First-principles data

| formula | system | theory | remark | 50 eV total electron ionisation (EI) cross-section [Å²] | 70 eV total electron ionisation (EI) cross-section [Å²] | 100 eV total electron ionisation (EI) cross-section [Å²] | 200 eV total electron ionisation (EI) cross-section [Å²] | 500 eV total electron ionisation (EI) cross-section [Å²] | 1000 eV total electron ionisation (EI) cross-section [Å²] |
|---|---|---|---|---|---|---|---|---|---|
| gaseous W(CO)4(NCMe) | name: (acetonitrile)tetracarbonyltungsten | binary-encounter-Bethe (BEB) theory on G0W0 levels//ωB97X-D3(BJ) | not checked against measurements | 22.5 | 24.4 | 24.3 | 20.1 | 12.2 | 7.49 |